We ran DFT-r2SCAN on Pd12ZnBi3 in P4/mmm and found that its formation energy per atom is -0.3 eV/atom.
When Bi₂Se in P3̄m1, trigonal is calculated with r²SCAN+rVV10, the formation energy per atom is -0.2 eV/atom.
We ran r²SCAN+rVV10 on TlTbTe₂ in R3̄m, rhombohedral and found that its formation energy per atom is -1.2 eV/atom.
When Mg₄NiRh in P6₂22, hexagonal is calculated with r²SCAN+rVV10, the formation energy per atom is -0.2 eV/atom.
We ran DFT-r2SCAN on AgGa₂AsSe₂ in I4̄m2, tetragonal and found that its formation energy per atom is -0.5 eV/atom.
When sodium indium tungstate in P2/c, monoclinic is calculated with DFT-r2SCAN, the formation energy per atom is -2.3 eV/atom.
When Au3Bi5Sb in P31m is calculated with DFT-r2SCAN, the formation energy per atom is 0.0 eV/atom.
When HgH₁₀C₆O₂ in P2₁/c, monoclinic is calculated with r²SCAN+rVV10, the formation energy per atom is -0.3 eV/atom.
We ran DFT-r2SCAN on Mo₈Cr in I4/mmm, tetragonal and found that its formation energy per atom is 0.1 eV/atom.
We ran DFT-r2SCAN on PtAg₄₀Au₁₅ in P1, triclinic and found that its formation energy per atom is -0.1 eV/atom.
We ran DFT-r2SCAN on MgPd₁₄Sb in P4/mmm, tetragonal and found that its formation energy per atom is -0.2 eV/atom.
We ran r²SCAN+rVV10 on La₂Bi₄O₉ in C2, monoclinic and found that its formation energy per atom is -2.1 eV/atom.
We ran DFT-r2SCAN on Ti₂MoGe₂ in P4/mbm, tetragonal and found that its formation energy per atom is -0.6 eV/atom.
We ran DFT-r2SCAN on Li₃Ir₂Al₄ in P3̄m1, trigonal and found that its formation energy per atom is -0.7 eV/atom.
When La₂Ir₂Be in C2/c, monoclinic is calculated with DFT-r2SCAN, the formation energy per atom is -0.7 eV/atom.
When double perovskite Ba₂CoWO₆ is calculated with DFT-r2SCAN, the formation energy per atom is -2.6 eV/atom.